{"compound": "InGaZnO4", "space_group": "P2/m", "system": "W on In's site next to a vacancy of Ga, Ga and Zn ordered in rows, charge +2, spin 1, on the In site with 6 O at a mean 2.19 Å, about C1 symmetry, nucleus: O with 2 Ga at 1.89 to 2.17 Å and 2 Zn at 1.98 to 1.99 Å, 4.27 Å from the atom with the most spin", "method": "DFT-HSE06", "remark": "the sign means little, as η is near 1", "quadrupolar coupling constant χ of oxygen-17 [MHz]": 2.83, "asymmetry parameter η": 0.96}
{"compound": "Ru(0001)-p(2×2)-O (θ = 1/4, hcp sites)", "system": "surface O atom (bonded to 3 Ru, and to Ga of the adsorbate; level with the adsorbate-free surface's top heavy atom) beside intact adsorbed GaEt3, at a coverage of 0.99/nm²", "method": "r2SCAN+rVV10", "remark": "at best metastable, as a reacted form is lower", "bonded O–Ru distance [angstrom]": 2.04, "O(surface)-Ga(adsorbate) bond distance [angstrom]": 2.06}